DFT results

Formula & Case & Method & Remark & ¹⁷O C_Q [MHz] & Quadrupole asymmetry parameter η \\
\hline
amorphous InGaZnO4 (cooled at 3 K/ps) & O atom (bonded to 1 In, 1 Ga and 1 Zn; to 2 In, 1 Ga and 1 Zn without the defect; 1.84 Å from the defect) at interstitial H (charge -1; as a hydroxyl; nearest metals Zn at 2.3 Å, Ga at 2.3 Å, In at 2.5 Å, Ga at 2.8 Å and In at 2.8 Å) & r2SCAN & such values missed their lab check; a learned potential made the glass; it may ionize in a larger cell; metals trap two of the electrons, and in HSE06 such forms are almost never as stable as charge +1 & 3.45 & 0.46 \\